First-principles data

When the band of the Si-H stretch of SiH bonded to three Si (3 modes per cell) at the reacting site before the step SiH2Cl* → SiH* + HCl(g) (at two bonded surface atoms (Si-SiH2Cl and Si-H)) on otherwise H-covered Si(110) (1.3 nm² cell) is calculated with rev-vdW-DF2, the average bond length for the stretching mode is 1.506 Å.

We ran DFT-PBEsol on the band of the symmetric Si-H stretch of SiH2 bonded to I and O (one mode per cell) at the reacting site before the step O-SiH2I* + H2O → O-SiH2(OH)* + HI (earlier: SiH2I2 binds at O-H and loses I as HI) on α-cristobalite SiO2(101) with 4.9 single silanols per nm² (1.6 nm² cell) and found that its average bond length for the stretching mode is 1.488 Å.

When the band of the Si-F stretch of F bonded to Si (mixed with the motion of the slab's own bonds; 9 modes per cell) on β-Si3N4(0001) with 6.0 F and 6.0 NH per nm² (1.5 nm² cell) is calculated with DFT-PBEsol, the average bond length for the stretching mode is 1.608 Å.

When the band of the O-H stretch of OH bonded to three Hf (one mode per cell) at the reacting site after the step O-H* + HfCl4 → O-HfCl3* + HCl on hydroxylated m-HfO2(001) with 7.6 bridging OH/nm² (1.1 nm² cell) is calculated with r2SCAN+rVV10 (remark: the product may have lower forms), the average bond length for the stretching mode is 0.966 Å and the Cartesian harmonic force constant k coupling the two atoms along their bond is 47.2 eV/Å².

When the band of the O-H stretch of hydrogen-bonded OH bonded to two Al and Hf (2 modes per cell) at the reacting site before the step O-H* + O-HfCl3* → (O)2HfCl2* + HCl (earlier: HfCl4 binds at O-H and loses Cl as HCl) on hydroxylated α-Al2O3(0001) slab bearing 15.3 bridging OH per square nanometer of surface (1.4 nm² cell) is calculated with r2SCAN+rVV10, the average bond length for the stretching mode is 0.986 Å, the Cartesian harmonic force constant k coupling the two atoms along their bond is 38.9 eV/Å² and the H···O H-bond distance is 2.03 Å.

We ran rev-vdW-DF2 on the band of the symmetric C-H stretch of CH3 bonded to N (mixed with the C-H stretch of CH2 bonded to C and N; the higher in wavenumber of 2 such; one mode per cell) at the reacting site after the step Ge-H* + Hf(NEtMe)4 → Ge-Hf(NEtMe)3* + HNEtMe on Ge(100)-(2×1), with one H on each dimer atom (1.3 nm² cell) (remark: the product may have lower forms) and found that its average bond length for the stretching mode is 1.108 Å.